An O atom (bonded to 1 Ga and 2 Zn; 3.61 Å from the defect) at an O vacancy holding two H (charge +2; as one H on metal and a hydroxyl; the missing O was bonded to 1 In, 1 Ga and 1 Zn; nearest metals Ga at 1.6 Å, Zn at 2.0 Å, Zn at 3.0 Å, In at 3.0 Å and In at 3.6 Å) in InGaZnO<sub>4</sub> in a low-density amorphous state at 5.24 g/cm³ was studied in r²SCAN (remark: such values missed their lab check; a learned potential made the glass; the sign means little, as η is near 1), where its oxygen-17 quadrupolar coupling C_Q equals 4.59 MHz and its quadrupolar asymmetry equals 0.92.